## Co6Ni4Pd3Cu11 (space group I4/mmm), spins: c
r2SCAN with spin-orbit coupling results
electronic band gap (r2SCAN meta-GGA, SOC included): 0.00 eV

## MgIn2As2 (space group R-3m)
r2SCAN with spin-orbit coupling results
electronic band gap (r2SCAN meta-GGA, SOC included): 0.00 eV